{"formula": "H atom transfer from adsorbed SiH2Br to the Si-terminated NbSi2(10-12) surface, leaving SiHBr*", "xc": "optB88-vdW//rev-vdW-DF2", "remark": "the same calculation in rev-vdW-DF2 missed its lab check; further bonds break past the saddle", "activation energy from the adsorbed reactant [eV]": 0.06}
{"formula": "reaction Al(CH3)3* → Al(CH3)2* + CH3* on Al-terminated RuAl(100) precovered with 2.8 CH3 per nm²", "case": "periodic surface cell of 1.07 square nanometres", "xc": "rev-vdW-DF2", "remark": "this method missed its lab check on clean surfaces' barriers", "activation energy from the adsorbed reactant [eV]": 0.99, "transition-state energy referenced to the vapor-phase reactant [eV]": -0.60, "transition-state destabilisation relative to the clean surface, both energies referenced to the gas (positive = less stable) [eV]": -0.06}
{"formula": "SiCl3N(CH3)2* dissociation to N(CH3)2* + SiCl3* on NiSi2(111)-Si", "xc": "optB88-vdW//rev-vdW-DF2", "remark": "the same calculation in rev-vdW-DF2 missed its lab check; only an estimate, as no saddle converged; further bonds break past the saddle", "activation energy from the adsorbed reactant [eV]": 0.69, "transition-state energy referenced to the vapor-phase reactant [eV]": -0.06}
{"formula": "I atom transfer from adsorbed Al(CH3)2I to the Al-terminated Al3Ta(110) surface, leaving Al(CH3)2*", "xc": "optB88-vdW//rev-vdW-DF2", "remark": "the same calculation in rev-vdW-DF2 missed its lab check", "activation energy from the adsorbed reactant [eV]": 0.26, "transition-state energy referenced to the vapor-phase reactant [eV]": -1.32}
{"formula": "the reaction Ru(PF3)3* → Ru(PF3)2* + PF3* on Ru(0001)", "xc": "rev-vdW-DF2", "remark": "this method missed its lab check; an earlier saddle may be higher", "activation energy from the adsorbed reactant [eV]": 0.42}
{"formula": "CH3NH2* dissociation to CH3NH* + H* at the (111) surface of nickel", "xc": "RPBE//rev-vdW-DF2", "activation energy from the adsorbed reactant [eV]": 1.42, "transition-state energy referenced to the vapor-phase reactant [eV]": 0.96}
{"formula": "H atom transfer from adsorbed SiHI2 to the Si-terminated CoSi2(111) surface, leaving SiI2*", "xc": "rev-vdW-DF2", "remark": "this method missed its lab check", "activation energy from the adsorbed reactant [eV]": 0.33}
{"formula": "the reaction NH2NH* → NH2N* + H* on Hf/N-terminated HfN(100)", "xc": "r²SCAN+rVV10//rev-vdW-DF2", "remark": "the same calculation in rev-vdW-DF2 missed its lab check; the program warned about an electronic state", "activation energy from the adsorbed reactant [eV]": 1.80}
{"formula": "the reaction Ir(cod)* → Ir* + cod* on Ir(211)", "case": "cod: 1,5-cyclooctadiene", "xc": "r²SCAN+rVV10//rev-vdW-DF2", "remark": "the same calculation in rev-vdW-DF2 missed its lab check; only an estimate, as no saddle converged", "activation energy from the adsorbed reactant [eV]": 1.35}
{"formula": "CHC* dissociation to C2* + H* at the (211) surface of rhodium", "xc": "RPBE//rev-vdW-DF2", "activation energy from the adsorbed reactant [eV]": 1.13}
{"formula": "scission of surface-bound CH3C(C)CH into surface-bound CH3CC and CH on the Al/Ni termination of NiAl(110)", "xc": "r²SCAN+rVV10//rev-vdW-DF2", "remark": "the same calculation in rev-vdW-DF2 missed its lab check", "activation energy from the adsorbed reactant [eV]": 1.13}
{"formula": "SiCl3N(CH3)2(ads) → N(CH3)2(ads) + SiCl3(ads) on C49-TiSi2(021) (Si termination, a < c < b)", "xc": "RPBE//rev-vdW-DF2", "remark": "only an estimate, as no saddle converged; the reactant is unbound in this method, so this means little", "activation energy from the adsorbed reactant [eV]": 1.86}
{"formula": "Ta(CH3O)3(NH2)_ads → Ta(CH3OH)(CH3O)2(NH)_ads on TaN(10-11) (ε phase, N surface termination)", "xc": "rev-vdW-DF2", "remark": "this method missed its lab check", "activation energy from the adsorbed reactant [eV]": 1.13}
{"formula": "the reaction Al(N(CH3)2)(iPr-amd)* → Al(iPr-amd)* + N(CH3)2* on Al-terminated θ-CuAl2(001)", "case": "iPr-amd: N,N'-diisopropylacetamidinate", "xc": "rev-vdW-DF2", "remark": "this method missed its lab check", "activation energy from the adsorbed reactant [eV]": 1.06}
{"formula": "AlBrI3* ⟶ AlBrI2* + I* at the Al-terminated (110) facet of γ-phase TiAl", "xc": "r²SCAN+rVV10//rev-vdW-DF2", "remark": "the same calculation in rev-vdW-DF2 missed its lab check; the slab's lower magnetic state isn't used", "activation energy from the adsorbed reactant [eV]": 0.07}
{"formula": "the reaction SiClI* → SiCl* + I* on Si-terminated PtSi(011) (axes b < a < c)", "xc": "r²SCAN+rVV10//rev-vdW-DF2", "remark": "the same calculation in rev-vdW-DF2 missed its lab check", "activation energy from the adsorbed reactant [eV]": 0.05}